r2SCAN gives AsCuIn₂S₂ (space group I4̄m2, #119) a mean phonon frequency of 168 cm-1, a Debye temperature of the mean phonon frequency of 323 K, a widest phonon gap of 42 cm-1, a zero point energy of 31.3 meV/atom and an isochoric specific heat at 298 K of 0.323 J/(g K). r2SCAN predicts that Ca2SiF8 (space group C2/m) has a mean phonon frequency (Ca) of 228 cm-1, a mean phonon frequency (Si) of 564 cm-1 and a mean phonon frequency (F) of 335 cm-1. r2SCAN gives the magnesium zirconium oxide MgZr₂O₅ (space group Cmcm, #63) a mean phonon frequency (Mg) of 296 cm-1, a mean phonon frequency (Zr) of 238 cm-1 and a mean phonon frequency (O) of 431 cm-1. r2SCAN gives B2CS (space group I-42d) a mean phonon frequency (B) of 688 cm-1, a mean phonon frequency (C) of 765 cm-1 and a mean phonon frequency (S) of 415 cm-1. r2SCAN predicts that ZnSe (zinc selenide) (space group R3m, #160) has a mean phonon frequency (Zn) of 147 cm-1 and a mean phonon frequency (Se) of 160 cm-1. r2SCAN predicts that chalcopyrite zinc silicon nitride has a mean phonon frequency (Zn) of 191 cm-1, a mean phonon frequency (Si) of 530 cm-1 and a mean phonon frequency (N) of 645 cm-1. r2SCAN gives Na₃OS₃V (space group Cmc2₁, #36) a mean phonon frequency (Na) of 153 cm-1, a mean phonon frequency (V) of 340 cm-1, a mean phonon frequency (O) of 440 cm-1 and a mean phonon frequency (S) of 212 cm-1. r2SCAN+rVV10 predicts that Al₂Mg₂S₂Se₃ (space group P3̄m1, #164) has a mean phonon frequency (Mg) of 226 cm-1, a mean phonon frequency (Al) of 318 cm-1, a mean phonon frequency (Se) of 144 cm-1 and a mean phonon frequency (S) of 243 cm-1. r2SCAN gives As₃NSn₂Zn₂ (space group C2, #5) a mean phonon frequency of 197 cm-1, a Debye temperature of the mean phonon frequency of 377 K, a widest phonon gap of 202 cm-1, a zero point energy of 36.6 meV/atom and an isochoric specific heat at 298 K of 0.299 J/(g K). r2SCAN+U predicts that C₆FeKLi₃O₁₂ (space group C2/c, #15) has a mean phonon frequency (K) of 73 cm-1, a mean phonon frequency (Li) of 368 cm-1, a mean phonon frequency (Fe) of 204 cm-1, a mean phonon frequency (C) of 968 cm-1 and a mean phonon frequency (O) of 498 cm-1. r2SCAN gives AsAuO₃ (space group C2/m, #12) a mean phonon frequency of 385 cm-1, a Debye temperature of the mean phonon frequency of 738 K, a widest phonon gap of 0 cm-1, a zero point energy of 71.5 meV/atom and an isochoric specific heat at 298 K of 0.285 J/(g K). r2SCAN predicts that Sr2CeO4 (space group Pbam) has a mean phonon frequency (Sr) of 147 cm-1, a mean phonon frequency (Ce) of 166 cm-1 and a mean phonon frequency (O) of 335 cm-1. r2SCAN+rVV10 gives AuInTe2 (space group I-42m) a mean phonon frequency (Au) of 74 cm-1, a mean phonon frequency (In) of 108 cm-1 and a mean phonon frequency (Te) of 110 cm-1. r2SCAN gives BaZrF₆ (barium hexafluorozirconate) (space group P2₁/c, #14) a mean phonon frequency (Ba) of 92 cm-1, a mean phonon frequency (Zr) of 244 cm-1 and a mean phonon frequency (F) of 294 cm-1. r2SCAN predicts that spinel mercury chromium sulfide has a mean phonon frequency (Hg) of 68 cm-1, a mean phonon frequency (Cr) of 234 cm-1 and a mean phonon frequency (S) of 271 cm-1. r2SCAN+rVV10 gives the cesium gadolinium sulfide CsGdS₂ (space group R3̄m, #166) a mean phonon frequency (Cs) of 64 cm-1, a mean phonon frequency (Gd) of 107 cm-1 and a mean phonon frequency (S) of 212 cm-1. r2SCAN predicts that HoKO₁₂P₄ (space group C2/c, #15) has a mean phonon frequency (K) of 103 cm-1, a mean phonon frequency (Ho) of 133 cm-1, a mean phonon frequency (P) of 643 cm-1 and a mean phonon frequency (O) of 531 cm-1. r2SCAN predicts that half-Heusler FeSbTa has a mean phonon frequency (Ta) of 143 cm-1, a mean phonon frequency (Fe) of 270 cm-1 and a mean phonon frequency (Sb) of 174 cm-1. r2SCAN predicts that the rhodium niobium oxide RhNbO₄ (space group P2/c, #13) has a mean phonon frequency (Rh) of 250 cm-1, a mean phonon frequency (Nb) of 229 cm-1 and a mean phonon frequency (O) of 465 cm-1. r2SCAN+rVV10 predicts that the rubidium lanthanum selenide RbLaSe₂ (space group R3̄m, #166) has a mean phonon frequency (Rb) of 78 cm-1, a mean phonon frequency (La) of 108 cm-1 and a mean phonon frequency (Se) of 119 cm-1. r2SCAN+U predicts that BiFeO₆Sb (space group P3̄, #147) has a mean phonon frequency (Bi) of 116 cm-1, a mean phonon frequency (Fe) of 253 cm-1, a mean phonon frequency (Sb) of 230 cm-1 and a mean phonon frequency (O) of 425 cm-1. r2SCAN predicts that double perovskite La₂O₆RhZn has a mean phonon frequency (La) of 123 cm-1, a mean phonon frequency (Zn) of 181 cm-1, a mean phonon frequency (Rh) of 254 cm-1 and a mean phonon frequency (O) of 377 cm-1. r2SCAN predicts that ordered In₀.₅Ga₁.₅O₃ (space group Cm, #8) has a mean phonon frequency (In) of 179 cm-1, a mean phonon frequency (Ga) of 234 cm-1 and a mean phonon frequency (O) of 465 cm-1. r2SCAN+rVV10 gives Ge₂Hg₃K₂S₈ (space group C2, #5) a mean phonon frequency (K) of 109 cm-1, a mean phonon frequency (Hg) of 67 cm-1, a mean phonon frequency (Ge) of 211 cm-1 and a mean phonon frequency (S) of 236 cm-1.